Simulation summary

DFT-r2SCAN run on tetragonal Pb3SnSeTe3 [#123], (110) surface, 6.4 Å thin film (remark: doubtful: it includes the strain energy of another functional's geometry) finished: surface energy per unit area = 0.12 J/m²
DFT (LDA) run on tetragonal ordered PbS0.8Se0.2 [#139], (110) surface, 8.8 Å thin film (remark: doubtful) finished: surface energy per unit area = 0.32 J/m²